Q: What does r2SCAN+rVV10 give for a Bi dopant on a Sn site in suredaite (PbSnS3) (1 in 8) (remark: doubtful)?
A: The net spin moment of the cell is 0.923 μB.

Task: estimate the GGA-PBEsol result for a Ta dopant on a Bi site in eulytine-type bismuth orthogermanate (1 in 8).
Answer: net spin moment of the cell 2 μB and largest spin moment on one atom 0.110 μB

Task: estimate the OFR2 result for Cl substituting for S (site 3 of 4) in AgS2 in Cc (1 in 32).
Answer: net spin moment of the cell 1 μB and largest spin moment on one atom 0.249 μB

Task: estimate the GGA-PBEsol result for a vanadium dopant on a Ti site in Sr3TiO5 in I4/mcm, #140 (1 in 4).
Answer: net spin moment of the cell 1 μB and largest spin moment on one atom 0.703 μB

Q: What does r²SCAN give for a neutral I vacancy in Rb3OI in P63/mmc, #194 (30-atom cell)?
A: The net spin moment of the cell is 1 μB and the largest spin moment on one atom is 0.007 μB.

Task: estimate the LDA result for Bi substituting for Ta in NiTa2O6 in P42/mnm (1 in 8).
Answer: net spin moment of the cell 8 μB and largest spin moment on one atom 1.511 μB

Task: estimate the r²SCAN result for a neutral Fe vacancy in Sr2RuFeO6 in C2/m, #12 (40-atom cell).
Answer: net spin moment of the cell 24 μB and largest spin moment on one atom 3.966 μB

Q: What does MS-PBEl give for a Ga dopant on a Sn site in HfSnO4 in P-421m, #113 (1 in 4) (remark: doubtful)?
A: The net spin moment of the cell is 0.926 μB.

Task: estimate the r²SCAN result for a neutral Co-on-Si antisite in Sr2RhCoSi2 in P-4m2 (24-atom cell) (remark: doubtful).
Answer: net spin moment of the cell 3.659 μB

Task: estimate the PBEsol+SOC result for a B dopant on a N site in pyrite-type SiN2 (1 in 16).
Answer: net spin moment of the cell 1.93 μB, largest spin moment on one atom 0.487 μB and largest orbital moment on one atom, in size 0.000 μB

Q: What does r²SCAN give for a neutral Se vacancy (next to 1 Hf and 2 Zr) in a sheet of Hf2ZrS4Se2 (27-atom cell) (remark: doubtful: the moment doesn't fit the electron count, so bands are partly filled on this k-mesh)?
A: The net spin moment of the cell is 1.508 μB and the largest spin moment on one atom is 0.334 μB.

Task: estimate the r2SCAN+rVV10 result for a Bi dopant on a Ge site in SrSnGeO5 in C2/c, #15 (1 in 4).
Answer: net spin moment of the cell 1 μB and largest spin moment on one atom 0.216 μB